DFT results

When a Ga(Cd) center in chalcopyrite CdSnP2 (1 in 8) is calculated with SevenNet-l3i5+D3(BJ) (machine-learned potential), the energy of substitution is -0.51 eV.
We ran r²SCAN on a Bi(Se) center in ordered AgIn0.5Ga0.5SeTe (C2) (1 in 8) and found that its energy of substitution is 1.77 eV.
When hexagonal ZrO (P-62m) is calculated with GGA-PBEsol, the D(E) averaged from about 0.4 eV below to about 0.4 eV above E_F is 0.112 states/eV per atom.
We ran OFR2 on a Ti4RuPd(110) slab (P4/mmm) (8.6 Å film) (remark: doubtful: it includes the strain energy of another functional's geometry) and found that its surface energy per unit area is 2.19 J/m².
We ran HSE on a neutral V(Rb) center in Rb2CaMgSb2 (P-4m2) (24-atom cell) (remark: doubtful: the moment doesn't fit the electron count, so bands are partly filled on this k-mesh) and found that its calculated widest band gap in the vicinity of the Fermi level is 1.722 eV, its calculated energy gap between occupied and unoccupied states is 0.000 eV, its total spin magnetic moment of the cell is 0.511 μB and its maximum atom-resolved spin moment is 0.053 μB.
We ran PET-OMat-S (machine-learned potential) on Y3Ga2SnGe (Cm) and found that its Voigt–Reuss–Hill shear modulus is 40.39 GPa, its isotropic Young's modulus in the Voigt–Reuss–Hill (VRH) scheme is 101.1 GPa, its highest phonon frequency at q = 0 for the cell used in the calculation is 246.8 cm⁻¹, its mixing energy relative to Y3Ga2Ge2 and Y3Ga2Sn2 in the C2/m structure is 6.479 meV atom⁻¹, its Hill-averaged Poisson ratio is 0.251 and its longitudinal wave velocity of the polycrystalline aggregate is 4.500 km/s.
We ran GGA-PBEsol on TaV2Mn3 (P4/mmm) and found that its calculated E_gap is 0.00 eV.
When a neutral Mn(Te) center (7-fold site) in K6MnTe4 (P6_3mc) (44-atom cell, from the pure elements) is calculated with r²SCAN, the defect formation energy is 6.19 eV.
We ran N12 on Fe5Co (P-3m1) and found that its D(E) averaged from about 0.4 eV below to about 0.4 eV above E_F is 1.570 states/eV per atom.
We ran rev-vdW-DF2 on the (010) surface of Sc2HfPd3Ge3 (Amm2) (11.6 Å film) (remark: doubtful: it includes the strain energy of another functional's geometry) and found that its surface energy per unit area is 1.82 J/m².
When ScSb3S6 (P2_1/m) is calculated with r2SCAN-L, the calculated widest band gap in the vicinity of the Fermi level is 0.923 eV and the calculated energy gap between occupied and unoccupied states is 0.923 eV.
We ran HSE on Ti substituting for Ge (site 1 of 2) in Pt2Ge (P31m) (1 in 9) and found that its D(E) averaged from about 0.4 eV below to about 0.4 eV above E_F is 0.204 states/eV per atom.
When the (100) surface of MnCoZn2 (I4/mmm) (7.3 Å film) is calculated with LDA, the magnetization M is 1.15 Bohr magnetons per atom.
We ran HSE on a Sr(La) center in orthorhombic LaTiO3 (Pnma) (1 in 8) and found that its energy of substitution is -0.30 eV.
We ran r2SCAN+rVV10 on a Mn(Pt) center in hexagonal PtSn (12.5% Mn) and found that its D(E) averaged from about 0.4 eV below to about 0.4 eV above E_F is 0.392 states/eV per atom, its spin polarization around the Fermi energy is -7.13 %, its total spin magnetic moment of the cell is 3.508 μB and its maximum atom-resolved spin moment is 3.766 μB.
When a neutral Sn vacancy (4-fold site) in Ba2Pd4AuSn3 (P-4m2) (40-atom cell) is calculated with GGA-PBEsol (remark: doubtful: it relaxed to a cell whose proportions differ from the given one's by over 8%), the D(E) averaged from about 0.4 eV below to about 0.4 eV above E_F is 0.516 states/eV per atom.